We ran PBEsol on a two-dimensional crystal of BiSb3Se2Te3S and found that its enthalpy of mixing from the two-dimensional end members BiSb3Se2Te4 and BiSb3Se2S4 of the same structure type is 7.951 meV/atom.